Computed values

| Compound | Symmetry | System | Functional | Remark | Result |
|---|---|---|---|---|---|
| MnPt2Se6 | #12 | - | r2SCAN+rVV10 | - | exfoliation energy (E_exf) 20.8 meV/Å² |
| gamma-Ag5Zn8(310) slab | - | - | DFT (r2SCAN) | - | surface energy σ 1.11 J m-2 |
| Na2Ca3Al2F14 | #199 | - | r2SCAN+rVV10 | - | ΔE_f -3.92 eV atom⁻¹ |
| Sr3CrN3 | P63/m | (0001) surface, no spin | DFT (r2SCAN) | - | surface energy σ 0.73 J m-2 |
| Mg15PtS16 | Im-3m | - | r2SCANh | - | crystallographic density D_x 3.17 g/cc; energy relative to the most stable decomposition products 67 meV/atom |
| wolframite-type MnMoO4 | P2/c | element: O, face: (1 0 0) | r2SCAN+U | - | energy to create one oxygen vacancy on a crystal facet 2.79 eV |
| PrPO4(010) slab | #14 | - | r2SCAN+rVV10 | 4f levels left out | electron affinity E_ea calculated with a semilocal XC functional 1.13 eV; ionization potential (semilocal DFT) 7.46 eV |
| Cs3SbSe3 | #198 | - | r2SCAN+rVV10 | - | calculated band gap 2.56 eV |
| K3AuTe | #63 | neutral V_{K} defect | DFT (r2SCAN) | - | change in total cell magnetization due to one vacancy 0.00 μB |
| Na3AgSe2 | #72 | - | DFT (r2SCAN) | - | average volume per atom 24.5 Å³ per atom |
| Ti63Ga | Fmm2 | - | DFT (r2SCAN) | - | magnetization M 0.00 μ_B/atom |
| L21 Co2FeAl(110) slab | - | - | DFT (r2SCAN) | - | surface energy σ 2.53 J m-2 |